InSeCl (indium selenochloride) (P3m1)
functional: optB88-vdW
electron band mass: 0.22 m_0

C8H6N2O2S4 (P-1), P = 1 GPa
functional: r²SCAN+rVV10
electron band mass: 0.90 m_0

FeCuBr2I2 (P1), ε_biax = +2% in the (001) plane
functional: r2SCAN meta-GGA
electron band mass: 5.38 m_0

C4H6N4O3Se2 (P-1), ε_biax = -2.4% in the (100) plane
functional: rVV10
electron band mass: 3.52 m_0

SrCaSnPbTe4 (P2/m), +3% uniaxial strain along [010], other dimensions held
functional: DFT (PBEsol)
electron band mass: 0.19 m_0

CoPS (P21/c)
functional: DFT (PBEsol)
remark: doubtful: the gap is so narrow that the bands may be inverted
electron band mass: 1.42 m_0

C18H10Cl2O2Se2 (P-1), at 2 GPa
functional: HSE06+D3
remark: doubtful
electron band mass: 4.43 m_0

Na4SeO5 (I4)
functional: DFT-LDA
electron band mass: 0.49 m_0

Cu2CaS2 (P-3m1)
functional: HSE06 hybrid DFT
electron band mass: 0.22 m_0

Al2ScLaO6 (P-3m1)
functional: r2SCAN meta-GGA
electron band mass: 2.23 m_0

La2Ba2O5 (P2_1/c)
functional: DFT (PBEsol)
remark: doubtful
electron band mass: 0.93 m_0

SbAs5S3Se6 (Cm), uniaxial strain ∥ [100]: -1.5%
functional: rev-vdW-DF2
remark: doubtful: the gap is so narrow that the bands may be inverted
electron band mass: 0.12 m_0

PbHg3Te4 (I-42m)
functional: DFT-LDA
remark: doubtful: the gap is so narrow that the bands may be inverted
electron band mass: 0.17 m_0

In2TlCsICl3 (Cm)
functional: r2SCAN meta-GGA
electron band mass: 0.84 m_0

NaIn2Cl3 (Immm)
functional: GAM
electron band mass: 0.50 m_0

delafossite silver gallate (R-3m), ε_biax = +0.75% in the (0001) plane
functional: MVS
electron band mass: 0.37 m_0

Hg2Cs2Br2I3Cl (Pm), uniaxial [001] strain of +1.6%, laterally clamped
functional: DFT-LDA
remark: doubtful: the cell may not be fully relaxed
electron band mass: 0.38 m_0

MoMg2O5 (Cmcm), P = 10 GPa
functional: DFT (PBEsol)
electron band mass: 1.24 m_0

Ca3Al2O6 (C3A) (I4/mmm)
functional: r2SCAN meta-GGA
electron band mass: 0.61 m_0

C2F3N (P21/c), at 1.5 GPa
functional: r²SCAN+D3(BJ)-ATM
remark: doubtful
electron band mass: 2.99 m_0

CsB3S5 (P1), uniaxial strain ∥ [100]: -1.5%
functional: DFT (PBEsol)
electron band mass: 1.04 m_0

AgGeSeF (P4/nmm)
functional: r2SCAN meta-GGA
electron band mass: 0.60 m_0

CaSnO3 (calcium metastannate) (R-3), sheared by +0.75% between the [0001] and [1-100] axes
functional: LMBJ
electron band mass: 0.55 m_0

ilmenite-type zinc metasilicate
functional: r2SCAN meta-GGA
electron band mass: 0.36 m_0

Cu2Rb5KBr4 (C2/m), with the lattice vectors of KRb5Au2Br4
functional: DFT-LDA
electron band mass: 0.64 m_0

Bi2Si3O9 (P6_3/m), uniaxial strain ∥ [1-100]: +1.2%
functional: r2SCAN meta-GGA
electron band mass: 0.87 m_0

Pb5H10N2Te2 (C2/c), P = 6 GPa
functional: r²SCAN+rVV10+SOC
electron band mass: 0.59 m_0

Cs3Au2I (C2/m), C2/m order
functional: DFT (PBEsol)
remark: doubtful
electron band mass: 1.02 m_0

C8H4N2 (P2_1/c)
functional: TASK
remark: doubtful
electron band mass: 3.10 m_0

SnMg2SiN4 (I-42m)
functional: r2SCAN meta-GGA
electron band mass: 0.25 m_0

GaCuMg2Se4 (Aem2)
functional: DFT (PBEsol)
electron band mass: 0.12 m_0

Mg3SeTe2 (P-3m1)
functional: DFT (PBEsol)
electron band mass: 0.23 m_0